Calculated properties

## second transition state in the aqueous cleavage of the Si-O bond of SiF2-O in the ring SiF2O(SiH2O)3 (a cluster model of SiO2) by HF2⁻, 3 further explicit waters, etchant at 1 mol/L, associative path; at this point: Si-F forms and 2 H transfers
B3LYP-D4/C-PCM results
Si-O distance (bond to the leaving group): 1.728 Å
magnitude of the imaginary frequency: 110 cm-1
Si-F distance (forming bond): 2.254 Å
angle between the forming bond and the bond to the leaving group: 83 degrees

## unsupported (001) nanosheet comprising 6 cationic layers of m-ZrO₂ (P21/c), with 1 HCl taken up on each face per 27 Å² cell
r2SCAN+rVV10 results
remark: not checked against measurements; sensitive to the arrangement of H
mean bond length in cation layer 1 (counted from the face with the higher vacuum level): 2.120 Å
mean bond length in cation layer 2 (counted from the face with the higher vacuum level): 2.142 Å
mean bond length in cation layer 3 (counted from the face with the higher vacuum level): 2.143 Å
mean bond length in cation layer 4 (counted from the face with the higher vacuum level): 2.142 Å
mean bond length in cation layer 5 (counted from the face with the higher vacuum level): 2.142 Å
mean bond length in cation layer 6 (counted from the face with the higher vacuum level): 2.121 Å

## gas-phase reaction HfCl3(StBu) → HfCl3 + StBu
ωB97M-V//PBE0-D3(BJ) results
remark: not checked against measurements
bond dissociation enthalpy at 298 K: 375.5 kJ/mol
Gibbs energy of reaction at 298 K and 1 bar: 323 kJ/mol
Gibbs energy of reaction at 500 K and 1 bar: 285 kJ/mol
Gibbs energy of reaction at 700 K and 1 bar: 248 kJ/mol

## amorphous In-Ga-Zn oxide (In:Ga:Zn = 2:2:1), In atom (with a share of the trapped electrons; neighbours O at 2.22, 2.23 and 2.26 Å; nearest metal Ga at 2.85 Å; 4.18 Å from the defect) at interstitial H (charge -1; as a hydroxyl; nearest metals Ga at 2.5 Å, In at 2.7 Å, Ga at 3.2 Å, In at 3.2 Å and Ga at 3.5 Å)
r2SCAN meta-GGA results
remark: such values missed their lab check, which had only other elements; a learned potential made the glass; it may ionize in a larger cell; metals trap two of the electrons, and in HSE06 such forms are almost never as stable as charge +1; includes a lasting rearrangement of the glass
quadrupole coupling C_Q of ¹¹⁵In: -286 MHz
field-gradient asymmetry η: 0.16

## SiH3(NMe2) adsorbed on bare monoclinic HfO2(-111), coverage 0.76 per nm², intact
rev-vdW-DF2//r2SCAN+rVV10 results
remark: not checked against measurements
adsorption energy (negative if bound): -1.45 eV

## clean Co(0001) surface, MoO2Cl2 adsorbed on a full inhibitor layer of (dimethylamino)trimethylsilane (bound by SiMe3(NMe2) → SiC5H14N* + ½ H2; 2.0 per nm²), less one molecule per cell,, 1.47 nm² cell, gas at 10 Pa
transition-state theory on optB88-vdW//r2SCAN+rVV10 results
remark: not checked against measurements; with estimated vibrations
log10 of the equilibrium fractional coverage by the intact molecule, ignoring reactions (400 °C): 0.0

## α-GaN, Ge_N center, net spin 0 μB at charge +5 and 1 μB at charge +4, in a metastable form at charge +5
HISS results
remark: it has rearranged away from the named sites; the same atoms are lower as another defect; one charge is never the lowest (negative U); an unsure charge correction; such values missed their lab check
emission width at 0 K (electron capture at charge +5): 0.41 eV

## [Si(C₂H₃NO₂)(OH)₃]⁻ dissolved in water, trigonal bipyramidal, singlet, ligand bound by 1 O on N and 1 carbonyl O; ligand, in any protonation state: acetohydroxamate
ωB97M-V/SMD//B3LYP-D4 with no outer waters results
intrinsic atomic orbital charge on Si: 1.84 e
intrinsic atomic orbital charge on the acetohydroxamate ligand: -1.19 e
mean intrinsic atomic orbital charge per hydroxide ligand: -0.55 e
intrinsic atomic orbital charge on the most positive H: 0.401 e